DFT results

Compound & Symmetry & Theory & Theoretical energy band gap [eV] \\
\hline
NbRu$_2$Cu & P4/mmm, No. 123 & SCAN+rVV10 & 0.0 \\